Q: What does r²SCAN give for Ni2Eu (Fd-3m, No. 227)?
A: The Eu 5d orbital occupancy per atom is 2.1, the occupied Eu 5d band centre relative to EF is -2.65 eV, the Eu 4f orbital occupancy per atom is 6.8, the occupied Eu 4f band centre relative to EF is -0.39 eV, the Ni 3d orbital occupancy per atom is 8.8 and the occupied Ni 3d band centre relative to EF is -1.81 eV.

Q: What does r²SCAN give for Sn2ZnZr6 (P-62m, No. 189)?
A: The Zr 4d orbital occupancy per atom is 3.1, the occupied Zr 4d band centre relative to EF is -1.22 eV, the Zn 3d orbital occupancy per atom is 9.9, the occupied Zn 3d band centre relative to EF is -7.08 eV, the Sn 5s orbital occupancy per atom is 1.3 and the occupied Sn 5s band centre relative to EF is -7.69 eV.

Task: estimate the r²SCAN result for Sn2CuNi (Pmma, No. 51).
Answer: Ni 3d orbital occupancy per atom 9.0, occupied Ni 3d band centre relative to EF -2.10 eV, Cu 3d orbital occupancy per atom 9.7, occupied Cu 3d band centre relative to EF -3.24 eV, Sn 5s orbital occupancy per atom 1.6 and occupied Sn 5s band centre relative to EF -7.22 eV

Q: What does r2SCAN+rVV10 give for C13H9Cl2NO3S (P-1, No. 2)?
A: The N 2p orbital occupancy per atom is 3.7, the DOS-weighted average of E − E_VBM over occupied N 2p states is -5.25 eV, the S 3p orbital occupancy per atom is 1.5, the DOS-weighted average of E − E_VBM over occupied S 3p states is -7.34 eV, the Cl 3p orbital occupancy per atom is 5.0 and the DOS-weighted average of E − E_VBM over occupied Cl 3p states is -2.76 eV.

Q: What does r²SCAN give for AuPt2Ni3 (P4/mmm, No. 123)?
A: The Ni 3d orbital occupancy per atom is 8.8, the occupied Ni 3d band centre relative to EF is -1.86 eV, the Pt 5d orbital occupancy per atom is 9.0, the occupied Pt 5d band centre relative to EF is -3.73 eV, the Au 5d orbital occupancy per atom is 9.7 and the occupied Au 5d band centre relative to EF is -4.91 eV.

Task: estimate the r2SCAN+rVV10 result for InSc2AgTe4 (Cmcm, No. 63).
Answer: In 5p orbital occupancy per atom 1.2, Te 5s orbital occupancy per atom 1.8, occupied Te 5s band centre relative to EF -11.84 eV, Te 5p orbital occupancy per atom 4.6 and occupied Te 5p band centre relative to EF -3.33 eV

Q: What does r²SCAN give for Cu2Pd2Sr3Ge4 (Immm, No. 71)?
A: The Pd 4d orbital occupancy per atom is 9.3, the occupied Pd 4d band centre relative to EF is -3.52 eV, the Cu 3d orbital occupancy per atom is 9.8, the occupied Cu 3d band centre relative to EF is -3.15 eV, the Ge 4s orbital occupancy per atom is 1.6 and the occupied Ge 4s band centre relative to EF is -8.65 eV.

Q: What does r²SCAN give for Cu2GeSeS2 (Imm2, No. 44)?
A: The Cu 3d orbital occupancy per atom is 9.7, the occupied Cu 3d band centre relative to EF is -2.36 eV, the Ge 4s orbital occupancy per atom is 1.3, the occupied Ge 4s band centre relative to EF is -10.73 eV, the Ge 4p orbital occupancy per atom is 2.2 and the Se 4p orbital occupancy per atom is 4.5.

Q: What does r²SCAN give for RuW8 (I4/mmm, No. 139)?
A: The W 5d orbital occupancy per atom is 4.9, the occupied W 5d band centre relative to EF is -3.37 eV, the Ru 4d orbital occupancy per atom is 7.2 and the occupied Ru 4d band centre relative to EF is -3.61 eV.

Task: estimate the r2SCAN+rVV10 result for PuCe2Cs3Se6 (C2/m, No. 12).
Answer: Cs 5p orbital occupancy per atom 6.0, DOS-weighted average of E − E_VBM over occupied Cs 5p states -9.48 eV, Ce 5d orbital occupancy per atom 1.7, Ce 4f orbital occupancy per atom 1.2, DOS-weighted average of E − E_VBM over occupied Ce 4f states -0.24 eV and Pu 6d orbital occupancy per atom 2.0

Q: What does r²SCAN give for SnIn3Au4Sr2 (P-4m2, No. 115)?
A: The Au 5d orbital occupancy per atom is 9.7, the occupied Au 5d band centre relative to EF is -4.90 eV, the In 5s orbital occupancy per atom is 1.5, the occupied In 5s band centre relative to EF is -5.63 eV, the In 5p orbital occupancy per atom is 2.5 and the occupied In 5p band centre relative to EF is -2.83 eV.

Task: estimate the r²SCAN result for Sr2Pt4Si2As (I-4m2).
Answer: Pt 5d orbital occupancy per atom 9.1, occupied Pt 5d band centre relative to EF -3.52 eV, Si 3p orbital occupancy per atom 3.0, occupied Si 3p band centre relative to EF -3.77 eV, As 4s orbital occupancy per atom 1.7 and occupied As 4s band centre relative to EF -11.54 eV

Q: What does r²SCAN give for PdTi6As2 (P-62m, No. 189)?
A: The Ti 3d orbital occupancy per atom is 3.0, the occupied Ti 3d band centre relative to EF is -1.53 eV, the Pd 4d orbital occupancy per atom is 9.0, the occupied Pd 4d band centre relative to EF is -4.55 eV, the As 4s orbital occupancy per atom is 1.6 and the occupied As 4s band centre relative to EF is -11.95 eV.

Q: What does r2SCAN+rVV10 give for NaTl2InI4 (P2/m)?
A: The I 5p orbital occupancy per atom is 5.3 and the DOS-weighted average of E − E_VBM over occupied I 5p states is -2.66 eV.

Q: What does r2SCAN+U+rVV10 give for MnNa2Cl6 (R-3, No. 148)?
A: The Mn 3d orbital occupancy per atom is 5.0, the DOS-weighted average of E − E_VBM over occupied Mn 3d states is -3.79 eV, the Cl 3p orbital occupancy per atom is 5.5 and the DOS-weighted average of E − E_VBM over occupied Cl 3p states is -1.56 eV.

Q: What does r²SCAN give for NbGd2KO6 (C2/m, No. 12)?
A: The Nb 4d orbital occupancy per atom is 2.6, the DOS-weighted average of E − E_VBM over occupied Nb 4d states is -3.53 eV, the O 2p orbital occupancy per atom is 4.9 and the DOS-weighted average of E − E_VBM over occupied O 2p states is -2.01 eV.

Q: What does r²SCAN give for IrK2Rb2O4 (C2/m, No. 12)?
A: The Rb 4p orbital occupancy per atom is 5.9, the DOS-weighted average of E − E_VBM over occupied Rb 4p states is -11.25 eV, the K 3p orbital occupancy per atom is 5.9, the DOS-weighted average of E − E_VBM over occupied K 3p states is -14.01 eV, the Ir 5d orbital occupancy per atom is 6.7 and the DOS-weighted average of E − E_VBM over occupied Ir 5d states is -3.82 eV.

Task: estimate the r2SCAN+rVV10 result for HgCsI2F (P21/m, No. 11).
Answer: Cs 5p orbital occupancy per atom 6.0, DOS-weighted average of E − E_VBM over occupied Cs 5p states -6.59 eV, Hg 5d orbital occupancy per atom 9.9, DOS-weighted average of E − E_VBM over occupied Hg 5d states -5.61 eV, I 5p orbital occupancy per atom 5.5 and DOS-weighted average of E − E_VBM over occupied I 5p states -0.99 eV

Q: What does r²SCAN give for Pd9V2Sb (P4/mmm, No. 123)?
A: The Sb 5p orbital occupancy per atom is 3.1 and the occupied Sb 5p band centre relative to EF is -4.92 eV.

Q: What does r2SCAN+rVV10 give for TaTl5Se6 (C2/m, No. 12)?
A: The Tl 6s orbital occupancy per atom is 1.7, the occupied Tl 6s band centre relative to EF is -4.89 eV, the Tl 6p orbital occupancy per atom is 1.1, the Ta 5d orbital occupancy per atom is 3.6, the Se 4p orbital occupancy per atom is 4.4 and the occupied Se 4p band centre relative to EF is -2.58 eV.

Q: What does r²SCAN give for Pt2Nd2O7 (Fd-3m, No. 227)?
A: The Nd 5d orbital occupancy per atom is 1.2, the DOS-weighted average of E − E_VBM over occupied Nd 5d states is -3.76 eV, the Pt 5d orbital occupancy per atom is 7.7, the DOS-weighted average of E − E_VBM over occupied Pt 5d states is -3.61 eV, the O 2p orbital occupancy per atom is 4.9 and the DOS-weighted average of E − E_VBM over occupied O 2p states is -3.48 eV.

Q: What does r²SCAN give for MnCu3LiSe4 (P-43m, No. 215)?
A: The Cu 3d orbital occupancy per atom is 9.7, the occupied Cu 3d band centre relative to EF is -2.27 eV, the Mn 3d orbital occupancy per atom is 5.5, the occupied Mn 3d band centre relative to EF is -2.86 eV, the Se 4p orbital occupancy per atom is 4.9 and the occupied Se 4p band centre relative to EF is -3.29 eV.

Q: What does r²SCAN give for InMnY4 (C2/m, No. 12)?
A: The In 5p orbital occupancy per atom is 2.7 and the occupied In 5p band centre relative to EF is -1.59 eV.

Q: What does r2SCAN+U give for K2CoCr4O14·2H2O (P-1, No. 2)?
A: The K 3p orbital occupancy per atom is 6.0, the DOS-weighted average of E − E_VBM over occupied K 3p states is -11.29 eV, the Co 3d orbital occupancy per atom is 7.1, the DOS-weighted average of E − E_VBM over occupied Co 3d states is -2.31 eV, the Cr 3d orbital occupancy per atom is 3.9 and the DOS-weighted average of E − E_VBM over occupied Cr 3d states is -4.27 eV.

Q: What does r2SCAN+U give for UPbNa2Cl8 (P2/m, No. 10)?
A: The Cl 3p orbital occupancy per atom is 5.5 and the DOS-weighted average of E − E_VBM over occupied Cl 3p states is -2.31 eV.

Task: estimate the r2SCAN+U result for CoSr2RaO5 (I4/mcm, No. 140).
Answer: Co 3d orbital occupancy per atom 6.7, DOS-weighted average of E − E_VBM over occupied Co 3d states -5.97 eV, O 2p orbital occupancy per atom 5.2 and DOS-weighted average of E − E_VBM over occupied O 2p states -2.58 eV

Q: What does r2SCAN+U+rVV10 give for Tl2VBr4 (Pbam)?
A: The Tl 6s orbital occupancy per atom is 1.9, the DOS-weighted average of E − E_VBM over occupied Tl 6s states is -4.78 eV, the Tl 6p orbital occupancy per atom is 0.9, the V 3d orbital occupancy per atom is 3.6, the DOS-weighted average of E − E_VBM over occupied V 3d states is -1.04 eV and the Br 4p orbital occupancy per atom is 5.4.

Q: What does r2SCAN+rVV10 give for IrY4Te2Se (P2/m, No. 10)?
A: The Y 4d orbital occupancy per atom is 2.0, the occupied Y 4d band centre relative to EF is -3.03 eV, the Ir 5d orbital occupancy per atom is 8.1, the occupied Ir 5d band centre relative to EF is -2.68 eV, the Te 5s orbital occupancy per atom is 1.7 and the occupied Te 5s band centre relative to EF is -12.14 eV.

Q: What does r²SCAN give for TaMg2La3O9 (P21/c, No. 14)?
A: The O 2p orbital occupancy per atom is 5.0 and the DOS-weighted average of E − E_VBM over occupied O 2p states is -1.96 eV.

Q: What does r²SCAN give for Ba2Ag3Al4Ge (P-4m2)?
A: The Ge 4s orbital occupancy per atom is 1.4, the occupied Ge 4s band centre relative to EF is -8.46 eV, the Ge 4p orbital occupancy per atom is 3.1 and the occupied Ge 4p band centre relative to EF is -3.11 eV.

Q: What does r2SCAN+U give for Mo2Eu2O7 (R-3m, No. 166)?
A: The Eu 5d orbital occupancy per atom is 1.0, the occupied Eu 5d band centre relative to EF is -4.34 eV, the Eu 4f orbital occupancy per atom is 6.4, the occupied Eu 4f band centre relative to EF is -1.15 eV, the Mo 4d orbital occupancy per atom is 3.6 and the occupied Mo 4d band centre relative to EF is -4.32 eV.

Q: What does r²SCAN give for In6Ag4Ba (P-6m2, No. 187)?
A: The Ba 5p orbital occupancy per atom is 6.0, the occupied Ba 5p band centre relative to EF is -14.19 eV, the Ag 4d orbital occupancy per atom is 9.8, the occupied Ag 4d band centre relative to EF is -5.40 eV, the In 5s orbital occupancy per atom is 1.3 and the occupied In 5s band centre relative to EF is -5.39 eV.